First-principles data

Crystal; Symmetry; Method; Result
Sc2IrAgC; P4/mmm; r2SCAN meta-GGA; "L* (CIELAB colour) 75; a* value -2; color parameter b* 10; C*ab 10"
IrFe5; Cmmm; r2SCAN meta-GGA; "wavelength at the reflectance minimum 470 nm; dip reflectance 51 %"